Within r2SCAN+rVV10, a free-standing 6-cation-layer film of BCT-AlN (P42/mnm) with (100) faces (indexed on a 5.3 × 5.3 × 3.1 Å cell, 2×1 cell, with 3 H2O taken up on each face per 33 Å² cell) (remark: not checked against measurements) is found to have an average bond length of 3-fold coordinated surface O of 1.82 Å, a mean net Bader charge of surface O coordinated to 3 metal atoms of -1.70 e, a ⟨M–OH⟩ bond length for surface OH on 1 metal center of 1.76 Å and an avg. OH Bader charge (at the surface, bound to 1 cation) of -0.84 e.